First-principles data

* Ir$_4$Ru [No. 87]: r2SCAN meta-GGA E$_f$ -0.03 eV per atom
* Bi$_2$Se$_3$O$_{10}$ [No. 15], point defect Te$_\text{Bi}$: r²SCAN, against HSE06's band edges donor CTL below the CB minimum 2.82 eV, acceptor level position above E$_v$ 2.17 eV, min(E$_T$ − E$_V$, E$_C$ − E$_T$) for the deepest defect level 2.17 eV
* Bi3InS6 [P21/m]: r²SCAN+rVV10 volume 25.3 Å3/atom
* TiY$_4$N$_5$(001) slab [No. 139]: r2SCAN meta-GGA E$_{surf}$ 0.99 J/m²